DFT results

Within r²SCAN, Cu substituting for Pd in DyPdBi (space group F-43m) (1 in 8) (remark: doubtful: it includes the strain energy of another functional's geometry) is found to have a substitution energy of -2.1 eV.
Within r²SCAN, a neutral sulfur vacancy defect (site 3 of 3) in Y8S7 (space group #139) (30-atom cell, S-rich) is found to have a defect formation energy of 4.5 eV.
Within r²SCAN, a (110)-oriented surface of TaPd (space group #123) (11.8 Å film) is found to have a density of states within about 0.2 eV of the Fermi level of 0.863 states/eV per atom.
hexagonal WC was studied in HSEsol, where its density of states within about 0.4 eV of the Fermi level equals 0.100 states/eV per atom.